Simulation summary

monoclinic ZrO2 in P21/c, C on O's site, charge +3, spin 1/2, on the O site with 3 Zr at a mean 2.09 Å, about C1 symmetry, nucleus: Zr with 6 O at 2.03 to 2.32 Å and 1 C at 2.48 Å, 2.48 Å from the atom with the most spin / DD-PBE0 on HSE06 geometries / quadrupole interaction constant eQV_zz/h for zirconium-91 -32.8 MHz / local spin population from Voronoi analysis 0.061 electrons
ordered Hf0.5Zr0.5O2 in Pc, no. 7, Al_Zr-V_O, polar orthorhombic phase, Hf and Zr in alternate (001) planes, charge +2, spin 1/2, on the O site with 2 Hf and 2 Zr at a mean 2.19 Å, about C1 symmetry, nucleus: Zr with 7 O at 2.04 to 2.29 Å, 3.69 Å from the atom with the most spin / DD-PBE0 on HSE06 geometries / quadrupole interaction constant eQV_zz/h for zirconium-91 -20.7 MHz / local spin population from Voronoi analysis -0.001 electrons